First-principles data

Hg1 Mg1 S2 (P3m1), uniaxial strain ε = +1.5% along [1-100]
functional: DD-RSH-CAM
calculated direct band gap: 1.998 eV